Formula; Space group; Method; Result; measured
In7Sb3Te6; No. 5; HSE06 hybrid DFT; "calculated direct gap E_g^dir 1.00 eV; crystallographic density D_x 5.58 g cm⁻³; decomposition energy (negative if stable) 16 meV/atom"; -
Sr3Ga2As4; No. 15; r2SCANh; "calculated direct gap E_g^dir 1.65 eV; calculated E_gap with SO coupling 1.51 eV; crystallographic density D_x 4.80 g cm⁻³; decomposition energy (negative if stable) -5 meV/atom"; density = 4.847 g/cm³ (single crystal, 200 K, calculated from X-ray cell)
Ca4GeN4; I-4; r2SCANh; "calculated direct gap E_g^dir 1.29 eV; crystallographic density D_x 2.78 g cm⁻³; decomposition energy (negative if stable) 333 meV/atom"; -
Na2N2O3; No. 2; HSE06 hybrid DFT; calculated direct gap E_g^dir 4.24 eV; -
Y4Si3H4Br4F10; P-1; HSE06 hybrid DFT; "calculated direct gap E_g^dir 4.69 eV; calculated E_gap with SO coupling 4.57 eV"; -
K11Bi5O12; No. 1; HSE06 hybrid DFT; calculated direct gap E_g^dir 1.77 eV; -
SrTi2O5; No. 59; HSE06 hybrid DFT; calculated direct gap E_g^dir 4.86 eV; -
TlGaTe2; No. 140; HSE06 hybrid DFT; calculated direct gap E_g^dir 1.01 eV; -
Pd2Ga2O7; No. 10; HSE06 hybrid DFT; calculated direct gap E_g^dir 1.88 eV; -
LiGaGe2N4; No. 82; HSE06 hybrid DFT; "calculated direct gap E_g^dir 3.84 eV; crystallographic density D_x 5.30 g cm⁻³"; -
ThCu2P2; P-3m1; HSE06 hybrid DFT; "calculated direct gap E_g^dir 0.96 eV; calculated E_gap with SO coupling 0.32 eV"; -
Tl3InSb2Te2Se4; No. 12; HSE06 hybrid DFT; calculated direct gap E_g^dir 1.09 eV; -